Simulation summary

Calculations on MgSn4SeTe4 (space group I4mm) with HISS yield a calculated smallest direct gap of 0.279 eV.
Calculations on B1 PbTe with HSE06 yield a calculated smallest direct gap of 1.223 eV. Measurements on PbTe (Fm-3m) find a smallest direct gap of 0.32 eV (rocksalt, 300 K).